Yttrium-site tantalum (TaY) in Y3AlO (#221) (1 in 24) was studied in HSE06, where its DOS within ~0.4 eV of EF equals 0.481 states/eV per atom. Within HSE06, germanium-site aluminum (AlGe) (site 2 of 3) in LaPtGe3 (#10) (8.33% Al) is found to have a DOS within ~0.4 eV of EF of 0.272 states/eV per atom. LaAg4Zn (#216) was studied in PBEsol, where its DOS within ~0.4 eV of EF equals 0.462 states/eV per atom. TaNb2Mn3 (#123) was studied in HSE12s, where its DOS within ~0.4 eV of EF equals 0.257 states/eV per atom. Al8C3N4 (#166) was studied in LDA, where its DOS within ~0.4 eV of EF equals 0.094 states/eV per atom. Within LDA, neutral antisite niobium on the ruthenium sublattice (NbRu) (13-fold site) in NbRu3Si2 (#123) (24-atom cell) is found to have a DOS within ~0.4 eV of EF of 0.508 states/eV per atom. Within HSE03, neutral interstitial silicon (Si_i) in Ca2TiPt3Si4 (#115) (30-atom cell) is found to have a DOS within ~0.4 eV of EF of 0.377 states/eV per atom. Within HSE06, a neutral interstitial hydrogen atom (H_i) in Ca2Pt4GaSn3 (#115) (30-atom cell) is found to have a DOS within ~0.4 eV of EF of 0.354 states/eV per atom. Tantalum-site tungsten (WTa) in TaRhNiZn (#119) (1 in 8) was studied in r²SCAN (remark: doubtful: the average over energy may be far from the value at the Fermi level itself, and can even change the other way), where its DOS within ~0.4 eV of EF equals 0.541 states/eV per atom. Within PBEsol, a neutral Ni vacancy (next to 8 Ir and 4 Ni) in Ir4Ni5 (I4/mmm) (27-atom cell) is found to have a DOS within ~0.4 eV of EF of 1.411 states/eV per atom. Within r²SCAN, Hf substituting for Yb (3-fold site) in Yb5Cu2Cd (Fmmm) (1 in 20) is found to have a DOS within ~0.4 eV of EF of 0.637 states/eV per atom. Within LDA, Ru2CuAl3 (#129) is found to have a DOS within ~0.4 eV of EF of 0.344 states/eV per atom. Within optB88-vdW, silver-site aluminum (AlAg) in silver arsenate (#218) (8.33% Al) is found to have a DOS within ~0.4 eV of EF of 0.059 states/eV per atom. Within r²SCAN, a neutral Ni-on-Ga antisite (next to 5 Ga) in CeNiGa6 (P4/mmm) (32-atom cell) is found to have a DOS within ~0.4 eV of EF of 1.194 states/eV per atom. BaCu2Si (#166) was studied in HSE06, where its DOS within ~0.4 eV of EF equals 0.322 states/eV per atom. Within mBEEF, a neutral ruthenium vacancy defect (VRu) in Mo2RuAl5 (#123) (32-atom cell) is found to have a DOS within ~0.4 eV of EF of 0.604 states/eV per atom.